Simulation summary

## monoclinic ZrO2 [P21/c], Cl on O's site next to Sc on Zr's site, charge +1, spin 1/2, on the O site with 3 Zr at a mean 2.09 Å, about C1 symmetry
HSE06 results
remark: this charge is never the stable one
total chlorine spin population: 0.12 electrons
total oxygen spin population: 0.90 electrons
total scandium spin population: -0.01 electrons
total zirconium spin population: -0.01 electrons